formula  system  method  remark  forward barrier Ea,fwd, referenced to the adsorbed reactant [eV]
MoF6* → MoF5* + F* on Mo(321) precovered with 10.8 H/nm²  1.11 nm² cell  optB88-vdW//rev-vdW-DF2  the same calculation in rev-vdW-DF2 missed its lab check on clean surfaces' barriers; an adsorbed state may be short-lived; a ligand has nearly left the adsorbed molecule; further bonds break past the saddle  0.01
the reaction CCHCO* → CHC* + CO* on Ru(10-15)  -  r2SCAN+rVV10//rev-vdW-DF2  the same calculation in rev-vdW-DF2 missed its lab check  0.26